Calculated properties

* free-standing (100)-cut membrane of rutile-structured SnO2 (P42/mnm) comprising 10 cationic layers, without adsorbed species: one-shot HSE06 on r2SCAN+rVV10 orbitals and geometries (remark: not checked against measurements; a one-shot gap may be too wide; the k-mesh can miss a band edge) χ (mean of both faces) 6.26 eV, calculated E_g (counting any surface states) 2.97 eV
* slab model of the tetragonal HfO2 (110) surface (P42/nmc, free-standing, 8 cation layers), both surfaces with 2 × (2 F in place of one O) per 26 Å² cell each, indexed to a 3.6 Å × 3.6 Å × 5.2 Å cell: one-shot HSE06 on r2SCAN+rVV10 orbitals and geometries (remark: not checked against measurements; it may have no barrier to the lower form; only metastable; the k-mesh can miss a band edge) electron affinity (E_vac − bulk E_C), higher-E_vac face 2.55 eV, bulk-referenced electron affinity (lower-vacuum-level side) 2.52 eV
* free-standing (100) slab of polar orthorhombic (Pca21) ZrO2 with 8 cation layers, polar axis along c, 2 H2O adsorbed on each surface per 26 Å² cell: one-shot HSE06 on r2SCAN+rVV10 orbitals and geometries (remark: not checked against measurements; sensitive to the arrangement of H; the k-mesh can miss a band edge) electron affinity from the bulk CBM, averaged over both surfaces 1.44 eV
* a free-standing (112) film of 6 cation layers cut from anatase (I41/amd) TiO2, with 2 H2O taken up on each face per 29 Å² cell: r2SCAN+rVV10 (remark: not checked against measurements; sensitive to the arrangement of H; the k-mesh can miss a band edge) electron affinity from the bulk CBM, averaged over both surfaces 4.04 eV
* slab model of the tetragonal Hf0.5Zr0.5O2 (101) surface (P42/nmc, free-standing, 2 cation layers), Miller indices referred to a 3.6 × 3.6 × 5.2 Å cell, alternating Hf and Zr planes, clean surface: r2SCAN+rVV10 (remark: not checked against measurements; the k-mesh can miss a band edge) electron affinity (E_vac − bulk E_C), higher-E_vac face 2.88 eV, bulk-referenced electron affinity (lower-vacuum-level side) 2.84 eV
* unsupported AlN(100) film (NaCl structure, Fm-3m, 5 cation layers), without adsorbed species: HSE06 on r2SCAN+rVV10 geometries (remark: not checked against measurements; the k-mesh can miss a band edge) electron affinity from the bulk CBM, averaged over both surfaces -0.83 eV
* wurtzite ZnO (10-10) slab model (space group P63mc, 6 cation layers, no substrate), 2×1 slab, coverage of 2 HF per 34 Å² on each face: r2SCAN+rVV10 (remark: not checked against measurements; sensitive to the arrangement of H; the k-mesh can miss a band edge) electron affinity from the bulk CBM, averaged over both surfaces 6.88 eV
* a free-standing (110) film of 16 cation layers cut from zinc blende (F-43m) GaN, indexed on a 4.5 × 4.5 × 4.5 Å cell, bare: one-shot HSE06 on r2SCAN+rVV10 orbitals and geometries (remark: not checked against measurements; the k-mesh can miss a band edge) electron affinity from the bulk CBM, averaged over both surfaces 3.72 eV